Calculated properties

## N-decorated O vacancy near the interface of amorphous Al2O3 on amorphous In3GaZn2O8, 6.7 Å into the amorphous In3GaZn2O8 from interface 2
TASK results
remark: one site in one model; one charge is only metastable; the glass itself may hold the carrier; includes a wider rearrangement of the stack; an unsure charge correction; its depth differs with its charge; the same calculation in HSE06 missed its lab check
trap energy E_T − E_V for the +5/+4 transition, with respect to the a-In3GaZn2O8 valence band: -0.06 eV